- ZnMe2 adsorbed on bare Mo(110), coverage 0.89 per nm², intact: r²SCAN+rVV10 (remark: at best metastable, as a reacted form is lower in r2SCAN+rVV10) Bader charge on the adsorbate (net, positive for electron loss) -0.36 e, work function shift upon adsorption -0.41 eV
- O-precovered Ru(0001) (11.8 O per nm²) with adsorbed Si$_2$H$_6$, in-plane cell area 1.02 nm²: rev-vdW-DF2 (remark: it may split as it lands) Bader charge on the adsorbate (net) 0.21 e, adsorbate-induced work function change -0.85 eV, maximum harmonic vibrational wavenumber of the adsorbate 2201 1/cm
- BI$_3$ adsorbed on the hydroxylated (0001) surface of α-Al$_2$O$_3$, with 15.3 bridging OH groups per nm², molecular adsorption, coverage 0.73 nm⁻²: r²SCAN+rVV10 (remark: a bond of the surface opens) Bader charge on the adsorbate (net, positive for electron loss) 0.11 e, E$_{vac}$(after adsorption) − E$_{vac}$(before adsorption) 1.79 eV
- TiI4 adsorbed on the bare (111) facet of Ir, adsorbed as the whole molecule, 0.98 per square nanometre: r²SCAN+rVV10 (remark: partly dissociated, with a bond stretched by over 18%; at best metastable, as a reacted form is lower in r2SCAN+rVV10) Bader charge on the adsorbate (net, positive for electron loss) 0.58 e, work function shift upon adsorption -1.28 eV
- CH$_2$C on the (0001) surface of cobalt: rev-vdW-DF2 Bader charge on the adsorbate (net) -0.54 e, ΔΦ upon adsorption (1 adsorbate per 0.85 nm²) -0.28 eV, maximum harmonic vibrational wavenumber of the adsorbate 3065 1/cm
- adsorbed Ti(CH$_3$) on the silicon-terminated (210) surface of TiSi (indexed with b < c < a): rev-vdW-DF2 Bader charge on the adsorbate (net) 0.41 e, ΔΦ upon adsorption (1 adsorbate per 0.97 nm²) -0.72 eV, maximum harmonic vibrational wavenumber of the adsorbate 2910 1/cm
- TiH(NH) adsorbate on the N/Ti-terminated TiN(100) facet: rev-vdW-DF2 Bader charge on the adsorbate (net) -0.32 e, ΔΦ upon adsorption (1 adsorbate per 1.07 nm²) 0.27 eV, maximum harmonic vibrational wavenumber of the adsorbate 3423 1/cm
- HCl at the α-quartz SiO$_2$(0001) surface, F density 9.7 per nm², molecular adsorption, coverage 0.70 nm⁻²: r²SCAN+rVV10 Bader charge on the adsorbate (net, positive for electron loss) 0.02 e, E$_{vac}$(after adsorption) − E$_{vac}$(before adsorption) 0.06 eV
- BCl3 adsorbed on Si0.5Ge0.5(100)-(2×1), with one H on each dimer atom, coverage 0.82 per nm², intact: r²SCAN+rVV10 (remark: one random arrangement of the alloy) Bader charge on the adsorbate (net, positive for electron loss) -0.02 e, E$_{vac}$(after adsorption) − E$_{vac}$(before adsorption) -0.01 eV
- C adatom on Co/Si-terminated CoSi$_2$(110): rev-vdW-DF2 Bader charge on the adsorbate (net) -1.98 e, ΔΦ upon adsorption (1 adsorbate per 1.21 nm²) 0.03 eV, maximum harmonic vibrational wavenumber of the adsorbate 806 1/cm
- CH3 adsorbed on Al-terminated θ-CuAl2(001) precovered with 15.7 Al per nm², in-plane cell area 1.46 nm²: rev-vdW-DF2 Bader charge on the adsorbate (net) -0.69 e, adsorbate-induced work function change 0.03 eV, maximum harmonic vibrational wavenumber of the adsorbate 3015 1/cm
- Rh(CH3C(O)CHC(CH2)O)(acac) adsorbed on Rh(111), acac: acetylacetonate: rev-vdW-DF2 Bader charge on the adsorbate (net) -0.70 e, ΔΦ upon adsorption (1 adsorbate per 1.57 nm²) -1.06 eV, maximum harmonic vibrational wavenumber of the adsorbate 3059 1/cm
- B2 adsorption on Ni-terminated δ-Ni$_2$Si(100), axes ordered b < a < c: rev-vdW-DF2 Bader charge on the adsorbate (net) -1.20 e, ΔΦ upon adsorption (1 adsorbate per 1.05 nm²) 0.01 eV, maximum harmonic vibrational wavenumber of the adsorbate 1119 1/cm
- HCl on the Si(100)-(2×1):H surface, one H on every dimer atom, molecular adsorption, coverage 0.85 nm⁻²: r²SCAN+rVV10 Bader charge on the adsorbate (net, positive for electron loss) -0.03 e, E$_{vac}$(after adsorption) − E$_{vac}$(before adsorption) 0.13 eV
- AlH$_3$I on the (111) surface of copper: rev-vdW-DF2 (remark: a bond is so stretched that an adsorbate may be little more than its pieces; some starts fell apart, so it may be short-lived) Bader charge on the adsorbate (net) -0.04 e, ΔΦ upon adsorption (1 adsorbate per 0.9 nm²) -0.21 eV, maximum harmonic vibrational wavenumber of the adsorbate 1901 1/cm
- W((CH$_3$)$_3$CN) moiety bound to the (110) face of elemental tungsten: rev-vdW-DF2 (remark: a bond is so stretched that an adsorbate may be little more than its pieces; a ligand is bound by another atom than usual) Bader charge on the adsorbate (net) -1.08 e, ΔΦ upon adsorption (1 adsorbate per 1.14 nm²) -1.03 eV, maximum harmonic vibrational wavenumber of the adsorbate 3001 1/cm